DFT results

Calculations on Cd2Zn3TeSSe3 (Pm) with r²SCAN yield a ΔH_mix relative to Cd₂Zn₃S₂Se₃ (R3m) and Cd₂Zn₃Te₂Se₃ (R3m) of 2.394 meV per atom. With HSE06, we obtain for Cd₄Zn₆TeS₃Se₆ (Pm) (remark: doubtful: it includes the strain energy of another functional's geometry) a ΔH_mix relative to Cd₂Zn₃S₂Se₃ (R3m) and Cd₂Zn₃Te₂Se₃ (R3m) of -6.581 meV per atom.